Computed values

At the r²SCAN+rVV10 level, a free-standing (100) slab of polar orthorhombic (Pca21) HfO2 with 6 cation layers (polar axis along c, 1×2 supercell, clean surfaces, 2 Dy substituting for Hf in the outermost cation layer, 1 O vacancy, both per 51 Å² supercell) (remark: not checked against measurements; the doped film is only metastable) shows a mean change on doping in the bond vectors of cation layer 1 (counted from the face near the dopants) of 0.55 Å, a mean change on doping in the bond vectors of cation layer 2 (counted from the face near the dopants) of 0.15 Å, a mean change on doping in the bond vectors of cation layer 3 (counted from the face near the dopants) of 0.04 Å, a mean change on doping in the bond vectors of cation layer 4 (counted from the face near the dopants) of 0.01 Å, a mean change on doping in the bond vectors of cation layer 5 (counted from the face near the dopants) of 0.01 Å and a mean change on doping in the bond vectors of cation layer 6 (counted from the face near the dopants) of 0.01 Å.
At the r²SCAN+rVV10 level, a free-standing (0001) La2O3 slab (hexagonal, P-3m1) comprising 6 cation layers (indexed on a 3.9 × 3.9 × 6.1 Å cell, 2×2 cell, bare, doped with 1 Si for La and 1 N for O per 53 Å² cell, dopants in the outermost cation layer) (remark: not checked against measurements; includes a lasting rearrangement of the host) shows a mean change on doping in the bond vectors of cation layer 1 (counted from the face near the dopants) of 1.62 Å, a mean change on doping in the bond vectors of cation layer 2 (counted from the face near the dopants) of 0.62 Å, a mean change on doping in the bond vectors of cation layer 3 (counted from the face near the dopants) of 0.26 Å, a mean change on doping in the bond vectors of cation layer 4 (counted from the face near the dopants) of 0.05 Å, a mean change on doping in the bond vectors of cation layer 5 (counted from the face near the dopants) of 0.02 Å and a mean change on doping in the bond vectors of cation layer 6 (counted from the face near the dopants) of 0.02 Å.
According to r²SCAN+rVV10, a free-standing (101) film of 6 cation layers cut from tetragonal (P42/nmc) Hf0.5Zr0.5O2 (indexed on a 3.6 × 3.6 × 5.2 Å cell, Hf and Zr in alternate planes, bare, doped with 1 Ge for Hf per 45 Å² cell, dopants in the middle layers) (remark: not checked against measurements) has a mean change on doping in the bond vectors of cation layer 1 (counted from the surface, mean of both faces) of 0.11 Å, a mean change on doping in the bond vectors of cation layer 2 (counted from the surface, mean of both faces) of 0.14 Å and a mean change on doping in the bond vectors of cation layer 3 (counted from the surface, mean of both faces) of 0.22 Å.
At the r²SCAN+rVV10 level, a freestanding HfO2 membrane with (111) faces and 6 cation layers, derived from the monoclinic P21/c polymorph (no surface passivation, Y incorporated on Hf sites of the uppermost cation layer, 2 per 49 Å² cell along with 1 oxygen vacancy) (remark: not checked against measurements) shows a mean change on doping in the bond vectors of cation layer 1 (counted from the face near the dopants) of 0.42 Å, a mean change on doping in the bond vectors of cation layer 2 (counted from the face near the dopants) of 0.17 Å, a mean change on doping in the bond vectors of cation layer 3 (counted from the face near the dopants) of 0.03 Å, a mean change on doping in the bond vectors of cation layer 4 (counted from the face near the dopants) of 0.01 Å, a mean change on doping in the bond vectors of cation layer 5 (counted from the face near the dopants) of 0.01 Å and a mean change on doping in the bond vectors of cation layer 6 (counted from the face near the dopants) of 0.01 Å.
According to r²SCAN+rVV10, a free-standing (001) slab of polar orthorhombic (Pca21) ZrO2 with 6 cation layers (polar axis along c, 1×2 supercell (53 Å²) with 2 OH⁻ adsorbed on the positive surface and 2 H⁺ on the negative, 1 Hf substituting for Zr in the positive surface's outermost cation layer) (remark: not checked against measurements) has a mean change on doping in the bond vectors of cation layer 1 (counted from the polarization's positive face) of 0.02 Å, a mean change on doping in the bond vectors of cation layer 2 (counted from the polarization's positive face) of 0.01 Å, a mean change on doping in the bond vectors of cation layer 3 (counted from the polarization's positive face) of 0.00 Å, a mean change on doping in the bond vectors of cation layer 4 (counted from the polarization's positive face) of 0.00 Å, a mean change on doping in the bond vectors of cation layer 5 (counted from the polarization's positive face) of 0.00 Å and a mean change on doping in the bond vectors of cation layer 6 (counted from the polarization's positive face) of 0.00 Å.
According to r²SCAN+rVV10, a free-standing (100) slab of polar orthorhombic (Pca21) ZrO2 with 6 cation layers (c is the polar axis, 1×2 in-plane supercell, bare, 1 Ge on Zr sites per 51 Å² cell, in the film's middle layers) (remark: not checked against measurements; includes the doped film's leaving its phase) has a mean change on doping in the bond vectors of cation layer 1 (counted from the surface, mean of both faces) of 0.21 Å, a mean change on doping in the bond vectors of cation layer 2 (counted from the surface, mean of both faces) of 0.36 Å and a mean change on doping in the bond vectors of cation layer 3 (counted from the surface, mean of both faces) of 0.41 Å.